[r²SCAN] Cs₂RaP₂O₆ in R3̄m, No. 166: nearest neighbours (P–O) = 1.54 Å, nearest neighbours (Ra–O) = 2.73 Å, nearest neighbours (Cs–O) = 3.23 Å
[r2SCAN+U+rVV10] CuCl₂·2H₂O in Pmna, No. 53: nearest neighbours (O–H) = 0.98 Å, nearest neighbours (Cu–O) = 1.93 Å, nearest neighbours (H–Cl) = 2.15 Å
[r2SCAN+rVV10] Sr₄BiSbO in I4mm, No. 107: nearest neighbours (Sr–O) = 2.49 Å, nearest neighbours (Sr–Sb) = 3.28 Å, nearest neighbours (Sr–Bi) = 3.46 Å
[r²SCAN] TiTaIrPt in I-4m2: nearest neighbours (Ta–Ir) = 2.78 Å, nearest neighbours (Ti–Ir) = 2.78 Å, nearest neighbours (Ti–Pt) = 2.78 Å